Computed values

LaYCuZn (P4mm) by r2SCAN meta-GGA => n(Cu 3d) per atom summed over filled states 9.7, DOS-weighted average of E − EF over occupied Cu 3d states -3.11 eV, n(Zn 3d) per atom summed over filled states 9.9, DOS-weighted average of E − EF over occupied Zn 3d states -7.24 eV
barium cobaltate (BaCoO3) (Cmcm) by r²SCAN+U => n(Ba 5p) per atom summed over filled states 5.9, centre of gravity of the occupied Ba 5p states with respect to the top of the valence band -11.12 eV, n(Co 3d) per atom summed over filled states 6.9, centre of gravity of the occupied Co 3d states with respect to the top of the valence band -4.25 eV, n(O 2p) per atom summed over filled states 5.1, centre of gravity of the occupied O 2p states with respect to the top of the valence band -2.53 eV
BaSr3Cu8(BO3)8 (P222) by r²SCAN+U => n(Ba 5p) per atom summed over filled states 5.9, centre of gravity of the occupied Ba 5p states with respect to the top of the valence band -10.92 eV, n(Cu 3d) per atom summed over filled states 9.2, centre of gravity of the occupied Cu 3d states with respect to the top of the valence band -3.58 eV, n(B 2p) per atom summed over filled states 1.0, centre of gravity of the occupied B 2p states with respect to the top of the valence band -4.94 eV
Sc5Sn3S (P63/mcm) by r2SCAN meta-GGA => n(S 3p) per atom summed over filled states 4.7, DOS-weighted average of E − EF over occupied S 3p states -5.11 eV
Er4Si2O7S3 (I41/amd) by r2SCAN meta-GGA => n(S 3p) per atom summed over filled states 4.8, centre of gravity of the occupied S 3p states with respect to the top of the valence band -1.74 eV
InRuO4 (P2/c) by r2SCAN meta-GGA => n(O 2p) per atom summed over filled states 4.8, centre of gravity of the occupied O 2p states with respect to the top of the valence band -3.42 eV
Sc4Ir3Pd (P4/mmm) by r2SCAN meta-GGA => n(Sc 3d) per atom summed over filled states 1.8, DOS-weighted average of E − EF over occupied Sc 3d states -3.01 eV, n(Ir 5d) per atom summed over filled states 8.1, DOS-weighted average of E − EF over occupied Ir 5d states -3.14 eV, n(Pd 4d) per atom summed over filled states 9.3, DOS-weighted average of E − EF over occupied Pd 4d states -3.89 eV
La4GeAs2S (P2/m) by r²SCAN+rVV10 => n(La 5d) per atom summed over filled states 1.9, n(La 4f) per atom summed over filled states 0.2, DOS-weighted average of E − EF over occupied La 4f states -1.55 eV, n(Ge 4s) per atom summed over filled states 1.4, DOS-weighted average of E − EF over occupied Ge 4s states -7.19 eV, n(Ge 4p) per atom summed over filled states 3.1
La5InS8 (I-4) by r2SCAN meta-GGA => n(S 3p) per atom summed over filled states 4.6, centre of gravity of the occupied S 3p states with respect to the top of the valence band -2.98 eV
VCoGa2 (P4/mmm) by r2SCAN meta-GGA => n(Ga 4p) per atom summed over filled states 2.4, DOS-weighted average of E − EF over occupied Ga 4p states -4.31 eV
MoRuRhIr (Pmmm) by r2SCAN meta-GGA => n(Ir 5d) per atom summed over filled states 7.8, DOS-weighted average of E − EF over occupied Ir 5d states -3.73 eV
Mg4P6N12Te (I-43m) by r2SCAN meta-GGA => n(Te 5p) per atom summed over filled states 5.4, centre of gravity of the occupied Te 5p states with respect to the top of the valence band -0.34 eV